{"formula": "4H-SiC", "sg": "P63mc", "case": "O on C's site next to P on Si's site, 4H polytype, charge +2, spin 1/2, on the hexagonal site of C and the quasi-cubic site of Si, about Cs symmetry, nucleus: C with 1 P at 1.78 Å and 3 Si at 1.91 to 1.93 Å, 1.78 Å from the atom with the most spin, mean of 3 alike", "xc": "r2SCAN on HSE06 geometries", "Voronoi spin population of the atom [electrons]": 0.058}
{"formula": "α-quartz silica", "sg": "P3221", "case": "defect pair of a H interstitial defect and B substituting for Si, charge +1, spin 1/2, about C1 symmetry, nucleus: Si with 4 O at 1.60 to 1.65 Å, 3.39 Å from the atom with the most spin", "xc": "r2SCAN on HSE06 geometries", "remark": "HSE06, which gave the structure, may spread the hole too far", "Voronoi spin population of the atom [electrons]": -0.003}
{"formula": "diamond cubic silicon", "sg": "Fd-3m", "case": "Al–vacancy pair, charge -2, spin 1/2, about C2h symmetry, nucleus: Si with 4 Si at 2.35 to 2.36 Å, 3.98 Å from the atom with the most spin, mean of 4 alike", "xc": "PBEsol on HSE06 geometries", "Voronoi spin population of the atom [electrons]": 0.015}
{"formula": "zinc-blende Si0.5Ge0.5", "case": "defect pair of a Si monovacancy and B substituting for Ge, an ordered alloy, charge -1, spin 1, about C3v symmetry, nucleus: Ge with 3 Si at 2.42 Å, with the most spin, mean of 3 alike", "xc": "DD-PBE0 on HSE06 geometries", "remark": "the ground state is unsure", "Voronoi spin population of the atom [electrons]": 0.286}